Simulation summary

Calculations on the recoil ejection of Hf from the surface of hydroxylated monoclinic HfO2(-111), with 2.3 terminal OH, 2.3 bridging OH and 2.3 H2O per nm² (single trajectory, Hf bonded to 6 O atoms of the slab and 2.31 Å lower than the highest atom, given 20.85 eV of kinetic energy along the outward normal, 1.31 nm² supercell, T = 0 K) with r2SCAN molecular dynamics (remark: may be off, as the trajectory didn't conserve energy well) yield an ejection angle from the surface normal as the HfO(OH)2 clears the surface of 41 degrees, an in-plane centre-of-mass kinetic energy of the HfO(OH)2 group as it comes free of 0.72 eV, an internal kinetic energy of HfO(OH)2 at the moment of escape of 2.22 eV, a total kinetic energy of the slab atoms at the moment the HfO(OH)2 comes clear of 3.67 eV and a displacement of the most displaced slab atom as the departing HfO(OH)2 clears the surface of 2.70 angstrom.